crystal & functional & remark & Ea,fwd (from the adjacent pre-TS minimum) [eV] & reverse activation energy relative to the adjacent product-side local minimum [eV] \\
\hline
SiH2F(ads) → SiH2(ads) + F(ads) on NiSi(010) & non-spin-polarized r2SCAN+rVV10//rev-vdW-DF2 & the same calculation in rev-vdW-DF2 missed its lab check; these minima needn't be the lowest & 0.071 & 0.804 \\